Simulation summary

According to PBEsol+D3, InGaAlAs3 (Cm) has an average electron effective mass of 0.05 m_0. At the LDA level, Ni2Cl3Br (C2/m) (+3% biaxial strain in the (001) plane) (remark: doubtful) shows an average electron effective mass of 1.22 m_0. According to rev-vdW-DF2, a sheet of Ge2SeTe (under an in-plane biaxial strain of +2%) has an average electron effective mass of 0.23 m_0. According to PBEsol, Hf2ZrTiO8 (C222) (+1.5% isotropic strain within the (001) plane) has an average electron effective mass of 0.90 m_0. At the PBEsol level, HfSiC2 (P63mc) shows an average electron effective mass of 0.49 m_0. At the PBE level, ScInGa2O6 (R3) shows an average electron effective mass of 0.28 m_0. According to r²SCAN, Ba2BiTaO6 (Pmm2) (on the lattice of Pb2BiTaO6) has an average electron effective mass of 1.00 m_0. At the PBE level, alpha-PbO2-type GeO2 shows an average electron effective mass of 0.19 m_0. According to PBEsol, SiGe5N8 (Pm) (+3% isotropic strain within the (001) plane) has an average electron effective mass of 0.24 m_0. At the PBE+D3 level, Rb5PCl2 (P4/mmm) shows an average electron effective mass of 0.24 m_0. At the WC level, La2YAl3O9 (P-3m1) shows an average electron effective mass of 0.49 m_0. According to PBEsol, AlNO4 (P3_221) has an average electron effective mass of 0.55 m_0.